Simulation summary

[PBEsol] wurtzite GaN [#186], Ni(i), lowest-energy state along the hop path (remark: a rival form or path lies close; the supercell may bias an open shell's anisotropy; not checked against measurements): lowest principal value of the elastic dipole (positive if it expands the crystal) (charge +2, Fermi level at the valence band top) = 6.1 eV, middle principal value of the elastic dipole (positive if it expands the crystal) (charge +2, Fermi level at the valence band top) = 15.5 eV, highest principal value of the elastic dipole (positive if it expands the crystal) (charge +2, Fermi level at the valence band top) = 15.5 eV
[r2SCAN on r2SCAN+rVV10 geometries] bare Ru(0001), Si atom (bonded to 3 Ru of the surface) of reacted SiH2I2 (split into Si (on Ru), 2 × H (on Ru) and 2 × I (on Ru)), coverage 0.99 per nm² (remark: other products may be lower): Bader charge of Si (ground state) = 0.60 e, Bader charge of Si (with the core hole, counting its charge) = -0.11 e, adsorbate's gain of Bader electrons with the core hole (which overstates the charge transfer) = 1.69
[harmonic transition-state theory on r2SCAN+rVV10//rev-vdW-DF2] the reaction MoF6* → MoF5* + F* on Mo(110) precovered with 7.1 F per nm², 1.12 nm² cell (remark: the same calculation in rev-vdW-DF2 missed its lab check on clean surfaces' barriers; the layer rearranges into a higher form than its reference, and a lower one may exist; an adsorbed state may be short-lived; no saddle, as the path falls straight to the products; further bonds break past the saddle): log10 of the forward rate constant in s⁻¹ (200 °C) = 11.0, log10 of the forward rate constant in s⁻¹ (300 °C) = 11.0, log10 of the forward rate constant in s⁻¹ (400 °C) = 10.9
[r2SCAN+rVV10] tetragonal P42/nmc Hf0.5Zr0.5O2 with Gd substituting 6.25% of the cation sites and charge-compensating vacancies on 1.56% of the O sites, in-plane lattice fixed to the polar phase's (001) plane at -1% biaxial strain, most stable orientation of this phase, one Hf15Zr15Gd2O63 special quasirandom structure (remark: not checked against measurements; the tetragonal cell is distorted, and is tetragonal only on average): mean optical permittivity = 4.85
[r2SCAN+rVV10] unsupported 4-cation-layer ZrO2 (110) slab cleaved from the tetragonal P42/nmc phase, 2 O removed from each face of the 26 Å² slab cell with 2 F added for each one, indexed using cell edges of 3.6, 3.6 and 5.2 Å (remark: not checked against measurements; the film left that phase as it relaxed, and what it became depends on the search): mean bond length of F bound to 2 cations (at the surface) = 2.11 Å, mean Bader charge of F bound to 2 cations (at the surface) = -0.75 e, mean bond length of O bound to 3 cations (at the surface) = 2.07 Å, mean Bader charge of O bound to 3 cations (at the surface) = -1.29 e
[r2SCAN] In-Ga-Zn oxide (amorphous, 1:1:2 metal atomic ratio), Zn atom (bonded to 3 O; to 4 O without the defect; 2.19 Å from the defect) at an O vacancy (charge 0; the missing O was bonded to 1 In and 2 Zn; nearest metals In at 1.8 Å, Zn at 1.8 Å, Zn at 2.2 Å, Zn at 2.8 Å and In at 3.4 Å) (remark: such values missed their lab check; a learned potential made the glass): quadrupole coupling C_Q of ⁶⁷Zn = 21.9 MHz, field-gradient asymmetry η = 0.56
[harmonic transition-state theory on r2SCAN+rVV10//rev-vdW-DF2] reaction Zr(N(CH3)2)2* → Zr(N(CH3)2)* + N(CH3)2* on Si-terminated ZrSi2(021) (axes c < a < b) (remark: the same calculation in rev-vdW-DF2 missed its lab check on barriers): log10 of the forward rate constant in s⁻¹ (200 °C) = 2.6, log10 of the forward rate constant in s⁻¹ (300 °C) = 4.5, log10 of the forward rate constant in s⁻¹ (400 °C) = 5.8, log10 of the backward rate constant in s⁻¹ (300 °C, per site at unit coverages) = 0.6
[HISS] zinc-blende GaAs, Ti(Ga), total spin moment of 1 μB in the 0 charge state and 2 μB in the -1 charge state (remark: this method missed its lab check): transition level above valence band (0/-1) = 1.18 eV, transition level below conduction band (0/-1) = 0.54 eV [lab value: GaAs (F-43m): defect level above the valence band = 1.29 eV (for Ti, acceptor (-/0), substitutional on cation site)]
[B2GP-PLYP-D3(BJ)//ωB97X-D3(BJ)] gaseous NbOCl2, name: dichlorooxoniobium (remark: not checked against measurements; a ground state's spin is unsure): adiabatic electron affinity = 2.01 eV, anion vertical detachment energy = 2.26 eV
[optB88-vdW//rev-vdW-DF2] *CH3CH2CH3 → *CH3CH2CH2 + *H on the Al/Co-terminated CoAl(110) facet (remark: not checked against measurements): reaction energy (each species adsorbed separately) = -0.06 eV
[HSE06 + Boltzmann transport with a constant mean free path] Hf3Al3C5 [#194], DFT-r2SCAN optimised crystal structure (remark: the same calculation in r2SCAN missed its lab check; so anisotropic that a polycrystal's value can lie far from the mean; numerically unsure, as it hardly conducts in one direction): ordinary weak-field Hall coefficient at 295 K (negative if electron-like) (field along a) = -4.24 ×10⁻¹⁰ m³/C, ordinary weak-field Hall coefficient at 295 K (negative if electron-like) (field along c) = -6.36 ×10⁻¹⁰ m³/C, ordinary weak-field Hall coefficient at 295 K (negative if electron-like) (averaged over directions) = -4.95 ×10⁻¹⁰ m³/C
[LDA] wurtzite-type AlN with magnesium substituted on 16.7% and zirconium on 16.7% of the cation sites, cell and ions relaxed to zero stress, single Al32Mg8Zr8N48 SQS cell (remark: the same calculation in r2SCAN+rVV10 missed its lab check): electromechanical coupling kt² = 20.9 %
[B3LYP-D4/C-PCM] aqueous Ga-Sb scission with H3PO4 as the etching species (Ga(OH)2(H2O)-SbH2 cluster for GaSb), with 3 extra explicit water molecules and 1 M etchant, route where the new group first attaches to the metal (remark: this method missed its lab check; the metal has fewer neighbors than in many solids, so may react far more easily than its film; the metal may hold too few waters; ωB97M-V's barriers on metals are below measured ones): Gibbs energy rise at 25 °C (between the two points that set ωB97M-V's barrier) = 91.9 kJ/mol
[ωB97M-V//ωB97X-D3(BJ)] the gas-phase dissociation InF3(CO)⁺ (rearranged) → InF3⁺ + CO (remark: not checked against measurements): dissociation energy at 0 K = 1.71 eV
[PBE0-D3(BJ)//ωB97X-D3(BJ)] Ni(CO)2(PF3)⁺ + CO + 2e⁻ channel in electron ionization of gas-phase Ni(CO)3(PF3) (remark: not checked against measurements; the double hybrid and the other functionals disagree): thermochemical threshold energy at 0 K = 9.09 eV
[r2SCAN+rVV10] a-SiN:H with 20 at.% H (Si44N62H26 model), reaction Si-N + NH3 → Si-NH2 + H-N of one molecule with one Si-N bond, lowest located in a site search for this bond type (remark: barely checked against measurements; the glass is a bond-switching model; probably about 0.2 eV too low, to judge by coupled cluster on molecules; includes a lasting rearrangement of the glass): transition-state energy (relative to the free gas and the empty glass) = 0.16 eV